When interstitial Cu (Cu_i) in anatase TiO2 (I4_1/amd) (at the energy minimum of the migration path) is calculated with PBEsol (remark: not checked against measurements), the relaxation volume (charge +1, Fermi level at the valence band top) is 6.9 Å³ and the relaxation volume (charge +1, Fermi level at the conduction band bottom) is 5.7 Å³.

When a gain peak (mostly the C-H stretch of CH3 bonded to N) in the infrared difference spectrum (after less before, reacting groups only, field normal to the surface, 20 cm-1 line width) of the step Si-H* + Hf(NEtMe)4 → Si-NEtMe* + HfH(NEtMe)3 on H-terminated Si(100)-(2×1) (one H per dimer atom) (1.2 nm² surface cell) is calculated with r2SCAN+rVV10 (remark: not checked against measurements; the product may have lower forms), the infrared intensity gained (per cell, as that of one line of the same height) is 16 km/mol.

When Si_As at the As core of the perfect 60° dislocation in gallium arsenide (GaAs) (F-43m) (Burgers vector 1/2⟨110⟩, line along ⟨110⟩, glide plane (111), core structure: glide set, with a 5/7 ring and a single period, one defect per 16.0 Å of line) is calculated with r²SCAN, the distance from Si to its nearest atom (in the bulk, charge -1) is 2.37 Å and the Löwdin charge of Si (in the bulk, charge -1) is -0.07 e.

When an O atom (bonded to 1 H at 0.96 Å and 2 Hf at 2.07 to 2.19 Å; 2.6 Å from the defect's centre; 1.6 Å into the amorphous HfO2 from the interface) at interstitial H (charge -1; 1.2 Å into the amorphous HfO2 from the interface) in a stack of HfO2 (amorphous) on WSe2 (monolayer) is calculated with PBEsol ΔSCF on HSE06+D3(BJ) geometries (remark: atoms' shifts narrowly missed their lab check; one small model of the interface), the core-level O 1s binding-energy shift (relative to the same atom without the defect) is -0.48 eV, the initial-state part of the O 1s shift (relative to the same atom without the defect) is -0.57 eV and the final-state (screening) part of the O 1s shift (relative to the same atom without the defect) is 0.09 eV.

When the etch step (*O)ZrF3 + HF(g) → *OH + ZrF4(g) (HF breaking the last Zr-O back bond; once the site has reacted with 2 HF; Zr in place of the reacting Si atom; the site also has a dative bond to *OH) on α-cristobalite SiO2(101) slab terminated by 4.9 single Si–OH groups per nm² of surface (cell area 1.63 nm²) is calculated with HSE06-D3(BJ)//r2SCAN+rVV10 with a ωB97M-V cluster correction (remark: r2SCAN+rVV10 missed its lab check on barriers; the saddle may be that of another motion), the activation barrier (from the adsorbed state) is 0.74 eV, the transition-state energy (relative to the separated reactants) is 0.21 eV, the reverse barrier (from an intermediate) is 0.95 eV and the overall barrier (largest rise from any state to a later one, desorption included) is 1.81 eV.

When a neutral Ru-site vacancy (VRu) in ruthenium silicide (RuSi) (Pm-3m) is calculated with optB86b-vdW on r2SCAN geometries (remark: not checked against measurements), the formation energy (against bulk Ru) is 1.89 eV.

We ran ωB97M-V/C-PCM//B3LYP-D4 with no outer waters on [Ce(H2O)8]³⁺ + C2H3O3⁻ ⇌ [Ce(C2H3O3)(H2O)7]²⁺ + H2O in water (ligand, in any protonation state: glycolate) (remark: the same calculation in ωB97M-V/SMD missed its lab check) and found that its log10 of the binding constant at 25 °C is 10.3.

We ran r²SCAN on Sr on Hf's site next to interstitial Li in monoclinic HfO2 (P21/c) (net spin 0 μB at charge +1 and 1 μB at charge 0) (remark: one charge is never the lowest (negative U); the host also self-traps holes; such energies were too low in their lab check) and found that its vertical photoionization energy (hole release from charge +1) is 4.44 eV.

When polar orthorhombic (Pca21) HfO2 with Y on 6.25% of the cation sites and compensating vacancies on 1.56% of the O sites (clamped to the polar phase's (001) plane at +3% biaxial strain, in its own lowest orientation, one quasi-random Hf30Y2O63 cell) is calculated with HSE06 on r2SCAN+rVV10 geometries (remark: not checked against measurements), the calculated band gap (counting any defect levels) is 5.06 eV.

We ran LAK on r2SCAN geometries on a Zn atom (bonded to 4 O; 2.84 Å from the defect) at an O vacancy with one H 2.9 Å away (charge -1; as H on metal; the missing O was bonded to 2 In, 1 Ga and 1 Zn; the metals nearest to the vacant site are In at 1.4 Å, Ga at 1.7 Å, In at 2.5 Å, Zn at 2.5 Å and In at 3.6 Å) in amorphous In-Ga-Zn oxide (In:Ga:Zn = 3:1:1) (remark: such values missed their lab check; a learned potential made the glass; metals trap two of the electrons, and in HSE06 such forms are almost never as stable as charge +1) and found that its quadrupole coupling C_Q of ⁶⁷Zn is -26.2 MHz.

We ran r2SCAN+rVV10//rev-vdW-DF2 on Al(CH3)2 adsorbed on Al-terminated θ-CuAl2(001) precovered with 1.1 iPr-amd per nm² (1.83 nm² cell, iPr-amd: N,N'-diisopropylacetamidinate) (remark: the same calculation in rev-vdW-DF2 missed its lab check on clean surfaces) and found that its formation energy (against Al(s), CH4(g) and H2(g)) is 0.82 eV.

We ran r2SCAN+rVV10 on the Ru/o-HfO2/Ru stack in short circuit ((111)-oriented Pca2_1 film, (0001)-oriented metal) (6 cation planes thick, hcp Ru strained to fit the film, abrupt single-domain model, polarization counted from cubic fluorite, with 1/2 O removed and 1/2 N added for each outermost cation at its top interface, polarized away from the top interface) (remark: not checked against measurements) and found that its out-of-plane electric field in the film (negative if it opposes the polarization) is 2.2 MV/cm.

We ran r²SCAN on a vanadium atom occupying a Si lattice site in tantalum silicide (TaSi2) (P6_222) (rich limits from the elemental reference phases or the onset of spontaneous vacancy formation, neglecting secondary compound phases) (remark: not checked against measurements) and found that its solution energy (Ta-rich, V from bulk V) is 0.60 eV and its solution energy (Si-rich, V from bulk V) is 1.29 eV.

When a Ga atom (bonded to 5 O at 1.88 to 2.04 Å) in amorphous ternary oxide containing indium and gallium in a mole ratio of 3 to 1 (pristine, quenched model 6) is calculated with LAK on r2SCAN geometries (remark: such values missed their lab check; a learned potential made the glass), the quadrupole coupling C_Q of ⁷¹Ga is 8.4 MHz.

We ran r²SCAN on vacancy-mediated migration of Zn in niobium nitride (NbN) (P-6m2) (on the N sublattice, in a pair with one N vacancy) (remark: not checked against measurements; activation energies built on it missed their lab check) and found that its migration barrier (within the (001) plane) is 3.10 eV, its upper bound on the migration barrier (in all three dimensions) is 5.37 eV and its top of the highest hop in which the guest moves (above the lowest guest-vacancy pair) is 0.81 eV.

We ran PBEsol on P42/nmc tetragonal ZrO2 containing 12.5% lanthanum and 6.25% molybdenum on the metal sites (zero stress, one Zr26La4Mo2O64 special quasirandom structure (SQS)) (remark: not checked against measurements; the tetragonal cell is distorted, and is tetragonal only on average) and found that its mean optical permittivity is 5.59.

When the fifth transition state in the aqueous cleavage of the Si-Si bond of SiF3-SiF3 (a cluster model of silicon) by F⁻ (3 further explicit waters, etchant at 1 mol/L, associative path; at this point: Si-O forms and 2 H transfers) is calculated with ωB97M-V/SMD//B3LYP-D4, the intrinsic atomic orbital charge on the central Si is 2.08 e and the intrinsic atomic orbital charge on the leaving Si is 1.10 e.

We ran LAK on r2SCAN geometries on an O atom (bonded to 2 Ga and 1 Zn at 1.81 to 2.01 Å) in amorphous In-Ga-Zn oxide (In:Ga:Zn = 1:4:1) (defect-free, quenched sample 3) (remark: such values missed their lab check; a learned potential made the glass) and found that its quadrupole coupling C_Q of ¹⁷O is 4.63 MHz.

We ran rev-vdW-DF2 on the band of the symmetric Zn-O stretch of O bonded to Al and two Zn (mixed with the Zn-O stretch of OH bonded to two Zn; In-O stretch of OH bonded to Al and In; one mode per cell) at the reacting site after the step O-AlCl2* + H2O → O-AlCl(OH)* + HCl (earlier: AlCl3 monomer binds at O-H and loses Cl as HCl) on amorphous InGaZnO4 with 6.9 OH per nm² (1.2 nm² cell) (remark: such values missed their lab check in r2SCAN+rVV10; one small patch, and a learned potential made the glass; the product may have lower forms; less sure, as it couples to atoms that were held) and found that its harmonic wavenumber is 427 cm-1.

We ran HSE06 on a vacancy–Sr defect pair (VO–SrZr) in monoclinic ZrO2 (P2_1/c) (charge -1, spin 1/2, on the O site with 3 Zr at a mean 2.09 Å, about C1 symmetry, nucleus: O with 4 Zr at 2.17 to 2.33 Å, 2.18 Å from the atom with the most spin) and found that its isotropic ¹⁷O hyperfine coupling a is -11.8 MHz, its axial ¹⁷O hyperfine coupling b (A∥ = a + 2b) is -4.75 MHz, its quadrupole coupling eQVzz/h of ¹⁷O is 0.60 MHz, its field-gradient asymmetry η is 0.58, its net spin on the atom (in its Voronoi cell) is 0.081 electrons and its net s spin on the atom (in its PAW sphere) is 0.001 electrons.

We ran PW6B95-D3(BJ)//ωB97X-D3(BJ) on the gas-phase protolysis Sc(Me-amd)Cp2 + CH3OH → Sc(CH3O)Cp2 + HMe-amd (HMe-amd: N,N'-dimethylacetamidine, Me-amd: N,N'-dimethylacetamidinate) (remark: the same calculation in ωB97M-V missed its lab check on transition metals' reaction enthalpies) and found that its reaction enthalpy at 298 K is 33.2 kJ/mol.

When substitutional O on the N site near the interface of Al2O3 on GaN(0001) (0.9 Å deep in GaN, interface 1, Ga-face (0001) GaN/Al2O3) is calculated with r²SCAN (remark: one site in one model; shallow levels aren't counted), the stable charge across the gap of GaN is 1 e.

When the gas-phase reaction Hf(MeCp)2(CH3)2 + cyclo[CH2SiH2CH2SiH2] → Hf(CH2SiH2CH2SiH2(cyclo[CHCHCHCHC(CH3)]))(MeCp)(CH3)2 (second reactant: a molecular model of a carbosilane ring of two Si; surface modeled: a low-k organosilicate) is calculated with transition-state theory with Eckart tunneling on r2SCAN-D4//ωB97X-D3(BJ) (remark: not checked against measurements; another of the model's groups binds in the highest saddle, which may lie too low; part of the path wasn't followed, so the barrier may be higher), the log10 of the rate constant in cm³ molecule⁻¹ s⁻¹ (100 °C, high-pressure limit) is -45.7, the log10 of the rate constant in cm³ molecule⁻¹ s⁻¹ (200 °C, high-pressure limit) is -39.4, the log10 of the rate constant in cm³ molecule⁻¹ s⁻¹ (300 °C, high-pressure limit) is -35.4 and the log10 of the rate constant in cm³ molecule⁻¹ s⁻¹ (400 °C, high-pressure limit) is -32.5.

When the reaction chd* → cyclo[CH2CHCHCHCHCH]* + H* on Ru(0001) precovered with 1.9 (MeCp) per nm² (1.59 nm² cell, chd: 1,3-cyclohexadiene) is calculated with rev-vdW-DF2 (remark: this method missed its lab check on clean surfaces' barriers; any barrier to entering the layer is left out), the energy of the transition state relative to the gas-phase reactant is -1.88 eV.